Within harmonic transition-state theory on r²SCAN+rVV10//rev-vdW-DF2, the reaction MoO(PhEt)* → MoO* + PhEt* on Mo(110) (PhEt: ethylbenzene) (remark: the same calculation in rev-vdW-DF2 missed its lab check on barriers; the saddle has no imaginary mode on a rigid slab) is found to have a log10 of the forward rate constant in s⁻¹ (200 °C) of 5.1, a log10 of the forward rate constant in s⁻¹ (300 °C) of 6.5, a log10 of the forward rate constant in s⁻¹ (400 °C) of 7.4 and a log10 of the backward rate constant in s⁻¹ (300 °C, per site at unit coverages) of 8.7.

the surface dissociation step CHNH₂* + * → CHNH* + H* on N/Ti-terminated TiN(100) was studied in harmonic transition-state theory on rev-vdW-DF2 (remark: this method missed its lab check on barriers; the barrier may be too low, as DFT didn't follow the whole path), where its log10 of the forward rate constant in s⁻¹ (200 °C) equals 4.8, its log10 of the forward rate constant in s⁻¹ (300 °C) equals 6.5, its log10 of the forward rate constant in s⁻¹ (400 °C) equals 7.7 and its log10 of the backward rate constant in s⁻¹ (300 °C, per site at unit coverages) equals 6.5.

the reaction Ru(acac)* + O* → Ru* + CH3C(O)2CHC(CH3)O* on Ru(10-11) (acac: acetylacetonate) was studied in harmonic transition-state theory on RPBE//rev-vdW-DF2 (remark: close to its periodic image, so may depend on the cell's size; the saddle is only one stage's, and another may be higher; the barrier may be too low, as DFT didn't follow the whole path; DFT didn't follow the whole path; the saddle is mainly another motion than the bond's breaking), where its log10 of the forward rate constant in s⁻¹ (200 °C, per site at unit coverages) equals -8.7, its log10 of the forward rate constant in s⁻¹ (300 °C, per site at unit coverages) equals -5.0 and its log10 of the forward rate constant in s⁻¹ (400 °C, per site at unit coverages) equals -2.5.

Within harmonic transition-state theory on RPBE//rev-vdW-DF2, release of N,N'-dimethylacetamidinate from adsorbed Al(Me-amd)I2 as Me-amd*, leaving AlI₂*, on Al/Ni-terminated NiAl(110) (Me-amd: N,N'-dimethylacetamidinate) (remark: the reactant is unbound in this method, so this means little) is found to have a log10 of the forward rate constant in s⁻¹ (200 °C) of 8.0, a log10 of the forward rate constant in s⁻¹ (300 °C) of 8.8 and a log10 of the forward rate constant in s⁻¹ (400 °C) of 9.4.

Within harmonic transition-state theory on RPBE//rev-vdW-DF2, adsorbed BF + adsorbed H → adsorbed HF + adsorbed B over Ir(211) is found to have a log10 of the forward rate constant in s⁻¹ (200 °C, per site at unit coverages) of -7.6, a log10 of the forward rate constant in s⁻¹ (300 °C, per site at unit coverages) of -3.9, a log10 of the forward rate constant in s⁻¹ (400 °C, per site at unit coverages) of -1.3 and a log10 of the backward rate constant in s⁻¹ (300 °C, per site at unit coverages) of 10.3.

Within harmonic transition-state theory on r²SCAN+rVV10//rev-vdW-DF2, CH₃CHCH₂* dissociation to CH₃CCH₂* + H* at the (111) surface of copper (remark: the same calculation in rev-vdW-DF2 missed its lab check on barriers) is found to have a log10 of the forward rate constant in s⁻¹ (200 °C) of -0.4, a log10 of the forward rate constant in s⁻¹ (300 °C) of 1.9, a log10 of the forward rate constant in s⁻¹ (400 °C) of 3.6, a log10 of the backward rate constant in s⁻¹ (300 °C, per site at unit coverages) of 6.7 and a log10 of the reaction probability per collision from the gas (300 °C) of -8.9.

Within harmonic transition-state theory on rev-vdW-DF2, the reaction CHNH* → CNH* + H* on Al/Ir-terminated IrAl(110) (remark: this method missed its lab check on barriers) is found to have a log10 of the forward rate constant in s⁻¹ (200 °C) of 2.7, a log10 of the forward rate constant in s⁻¹ (300 °C) of 4.6, a log10 of the forward rate constant in s⁻¹ (400 °C) of 5.9 and a log10 of the backward rate constant in s⁻¹ (300 °C, per site at unit coverages) of -0.6.

Within harmonic transition-state theory on r²SCAN+rVV10//rev-vdW-DF2, RhCl₃* + SiCl₃* → RhCl₂* + SiCl₄* on Si-terminated RhSi(011) (MnP-type, b < a < c) (remark: the same calculation in rev-vdW-DF2 missed its lab check on barriers; further bonds break past the saddle) is found to have a log10 of the forward rate constant in s⁻¹ (200 °C, per site at unit coverages) of -0.2, a log10 of the forward rate constant in s⁻¹ (300 °C, per site at unit coverages) of 2.1, a log10 of the forward rate constant in s⁻¹ (400 °C, per site at unit coverages) of 3.8 and a log10 of the backward rate constant in s⁻¹ (300 °C, per site at unit coverages) of 6.7.

the dissociation of adsorbed SiBrCH₃ into adsorbed CH₃ and SiBr on the Si-terminated (112) surface of tetragonal MoSi₂ was studied in harmonic transition-state theory on optB88-vdW//rev-vdW-DF2 (remark: the same calculation in rev-vdW-DF2 missed its lab check on barriers; the surface itself rearranges), where its log10 of the forward rate constant in s⁻¹ (200 °C) equals -1.0, its log10 of the forward rate constant in s⁻¹ (300 °C) equals 1.4, its log10 of the forward rate constant in s⁻¹ (400 °C) equals 3.1 and its log10 of the backward rate constant in s⁻¹ (300 °C, per site at unit coverages) equals 0.7.

the reaction C2H5* → CH3CH* + H* on W(110) was studied in harmonic transition-state theory on r²SCAN+rVV10//rev-vdW-DF2 (remark: the same calculation in rev-vdW-DF2 missed its lab check on barriers), where its log10 of the forward rate constant in s⁻¹ (200 °C) equals 9.5, its log10 of the forward rate constant in s⁻¹ (300 °C) equals 10.2, its log10 of the forward rate constant in s⁻¹ (400 °C) equals 10.6 and its log10 of the backward rate constant in s⁻¹ (300 °C, per site at unit coverages) equals 4.1.

CHCCHCHC* dissociation into CCHCHC* and CH* on Rh(111) was studied in harmonic transition-state theory on RPBE//rev-vdW-DF2, where its log10 of the forward rate constant in s⁻¹ (200 °C) equals 3.6, its log10 of the forward rate constant in s⁻¹ (300 °C) equals 5.2, its log10 of the forward rate constant in s⁻¹ (400 °C) equals 6.3 and its log10 of the backward rate constant in s⁻¹ (300 °C, per site at unit coverages) equals 3.3.

the fragmentation of adsorbed SiH₃SiH into SiH₃ and SiH adspecies on Si-terminated TaSi₂(101̄2) was studied in harmonic transition-state theory on optB88-vdW//rev-vdW-DF2 (remark: the same calculation in rev-vdW-DF2 missed its lab check on barriers), where its log10 of the forward rate constant in s⁻¹ (200 °C) equals 8.6, its log10 of the forward rate constant in s⁻¹ (300 °C) equals 9.4, its log10 of the forward rate constant in s⁻¹ (400 °C) equals 9.9 and its log10 of the backward rate constant in s⁻¹ (300 °C, per site at unit coverages) equals 5.9.

Within harmonic transition-state theory on RPBE//rev-vdW-DF2, the reaction CH3CH(CH3)NC(CH2)NCH(CH3)CH3* → CH3CH(CH3)NCCH2* + CH3CH(CH3)N* on Si-terminated CoSi2(111) is found to have a log10 of the forward rate constant in s⁻¹ (200 °C) of 7.2, a log10 of the forward rate constant in s⁻¹ (300 °C) of 8.4, a log10 of the forward rate constant in s⁻¹ (400 °C) of 9.3 and a log10 of the backward rate constant in s⁻¹ (300 °C, per site at unit coverages) of 2.6.

the reaction SiH2F* → SiHF* + H* on Co/Si-terminated CoSi(100) was studied in harmonic transition-state theory on optB88-vdW//rev-vdW-DF2 (remark: the same calculation in rev-vdW-DF2 missed its lab check on barriers), where its log10 of the forward rate constant in s⁻¹ (200 °C) equals 10.2, its log10 of the forward rate constant in s⁻¹ (300 °C) equals 10.7, its log10 of the forward rate constant in s⁻¹ (400 °C) equals 11.1 and its log10 of the backward rate constant in s⁻¹ (300 °C, per site at unit coverages) equals 13.0.

Within harmonic transition-state theory on rev-vdW-DF2, the reaction CH3CHCH* → CH3CCH* + H* on Al/Rh-terminated RhAl(110) (remark: this method missed its lab check on barriers) is found to have a log10 of the forward rate constant in s⁻¹ (200 °C) of 7.4, a log10 of the forward rate constant in s⁻¹ (300 °C) of 8.4, a log10 of the forward rate constant in s⁻¹ (400 °C) of 9.1 and a log10 of the backward rate constant in s⁻¹ (300 °C, per site at unit coverages) of 3.4.

SiH(CH₃)₃* dissociation to Si(CH₃)₃* + H* at the (0001) surface of cobalt was studied in harmonic transition-state theory on RPBE//rev-vdW-DF2 (remark: the path may rise further; it probably has a faster way to split; only an estimate, as no saddle converged; the reactant is unbound in this method, so this means little), where its log10 of the forward rate constant in s⁻¹ (200 °C) equals 4.6, its log10 of the forward rate constant in s⁻¹ (300 °C) equals 5.8 and its log10 of the forward rate constant in s⁻¹ (400 °C) equals 6.7.

the surface dissociation step SiHF* + * → SiH* + F* on Ni/Si-terminated NiSi(111) was studied in harmonic transition-state theory on rev-vdW-DF2 (remark: this method missed its lab check on barriers; the surface itself rearranges), where its log10 of the forward rate constant in s⁻¹ (200 °C) equals 8.5, its log10 of the forward rate constant in s⁻¹ (300 °C) equals 9.1, its log10 of the forward rate constant in s⁻¹ (400 °C) equals 9.6 and its log10 of the backward rate constant in s⁻¹ (300 °C, per site at unit coverages) equals 1.6.

Within harmonic transition-state theory on RPBE//rev-vdW-DF2, the reaction TiI3* → TiI2* + I* on Si-terminated TiSi(210) (axes b < c < a) is found to have a log10 of the forward rate constant in s⁻¹ (200 °C) of 8.2, a log10 of the forward rate constant in s⁻¹ (300 °C) of 8.9, a log10 of the forward rate constant in s⁻¹ (400 °C) of 9.4 and a log10 of the backward rate constant in s⁻¹ (300 °C, per site at unit coverages) of 12.7.

the reaction SiH3N(CH3)2* → SiH2N(CH3)2* + H* on Si/Ti-terminated C54-TiSi2(131) (axes a < b < c) was studied in harmonic transition-state theory on optB88-vdW//rev-vdW-DF2 (remark: the same calculation in rev-vdW-DF2 missed its lab check on barriers), where its log10 of the forward rate constant in s⁻¹ (200 °C) equals 13.0, its log10 of the forward rate constant in s⁻¹ (300 °C) equals 13.1, its log10 of the forward rate constant in s⁻¹ (400 °C) equals 13.1, its log10 of the backward rate constant in s⁻¹ (300 °C, per site at unit coverages) equals 7.6 and its log10 of the reaction probability per collision from the gas (300 °C) equals 0.0.

Within harmonic transition-state theory on RPBE//rev-vdW-DF2, Al(C₂H₅)Br(ads) → AlBr(ads) + C₂H₅(ads) on mixed-terminated (Al/Sc) Al₃Sc(111) is found to have a log10 of the forward rate constant in s⁻¹ (200 °C) of -1.3, a log10 of the forward rate constant in s⁻¹ (300 °C) of 0.9, a log10 of the forward rate constant in s⁻¹ (400 °C) of 2.5 and a log10 of the backward rate constant in s⁻¹ (300 °C, per site at unit coverages) of 5.2.

Within harmonic transition-state theory on r²SCAN+rVV10//rev-vdW-DF2, the fragmentation of adsorbed RuH(PF₃)₃ into RuH(PF₃)₂ and PF₃ adspecies on Al-terminated RuAl(100) (remark: the same calculation in rev-vdW-DF2 missed its lab check on barriers; only an estimate, as no saddle converged) is found to have a log10 of the forward rate constant in s⁻¹ (200 °C) of 4.5, a log10 of the forward rate constant in s⁻¹ (300 °C) of 6.0 and a log10 of the forward rate constant in s⁻¹ (400 °C) of 7.1.

the conversion of PtF₆* + SiI₃* into PtF₅* + SiFI₃* on the Si-terminated PtSi(011) slab (bulk cell with b < a < c) was studied in harmonic transition-state theory on RPBE//rev-vdW-DF2 (remark: a pose with a barely broken bond is lower; no saddle, as the path falls straight to the products; further bonds break past the saddle), where its log10 of the forward rate constant in s⁻¹ (200 °C, per site at unit coverages) equals 12.4, its log10 of the forward rate constant in s⁻¹ (300 °C, per site at unit coverages) equals 12.5, its log10 of the forward rate constant in s⁻¹ (400 °C, per site at unit coverages) equals 12.5 and its log10 of the backward rate constant in s⁻¹ (300 °C, per site at unit coverages) equals 4.6.

Within harmonic transition-state theory on RPBE//rev-vdW-DF2, the reaction HMe-amd* → Me-amd* + H* on Ru/Si-terminated CsCl-type RuSi(110) (HMe-amd: N,N'-dimethylacetamidine, Me-amd: N,N'-dimethylacetamidinate) is found to have a log10 of the forward rate constant in s⁻¹ (200 °C) of 4.8, a log10 of the forward rate constant in s⁻¹ (300 °C) of 6.1, a log10 of the forward rate constant in s⁻¹ (400 °C) of 7.0, a log10 of the backward rate constant in s⁻¹ (300 °C, per site at unit coverages) of 5.3 and a log10 of the reaction probability per collision from the gas (300 °C) of -11.1.

dissociation of adsorbed Al(C₂H₅)₂Cl into Al(C₂H₅)₂* and Cl* on Al-terminated Al₃Ti(110) was studied in harmonic transition-state theory on r²SCAN+rVV10//rev-vdW-DF2 (remark: the same calculation in rev-vdW-DF2 missed its lab check on barriers; only an estimate, as no saddle converged), where its log10 of the forward rate constant in s⁻¹ (200 °C) equals 12.8, its log10 of the forward rate constant in s⁻¹ (300 °C) equals 12.7, its log10 of the forward rate constant in s⁻¹ (400 °C) equals 12.7, its log10 of the backward rate constant in s⁻¹ (300 °C, per site at unit coverages) equals 12.4 and its log10 of the reaction probability per collision from the gas (300 °C) equals 0.0.